Computed values

- orthorhombic cesium lead bromide (Pnma), (0 1 0) surface, terminated by half a plane of Pb, with Br beneath, from the bulk band edges: hybrid DFT (HSE06) electron affinity 2.62 eV
- RuBa2F8 (C2/m), (2 0 -1) surface, F-terminated, with F and Ba beneath, from the bulk band edges: DFT (r2SCAN) electron affinity 5.78 eV
- C2H3KS3 (P21/c), (001) surface, ending in S over H, from the bulk band edges: r2SCAN+rVV10 electron affinity 3.05 eV
- lead diselenide (Pa-3), (1 1 0) surface, terminated by PbSe2 (out of Pb2Se2), with Se beneath, from the bulk band edges: hybrid DFT (HSE06) electron affinity 3.42 eV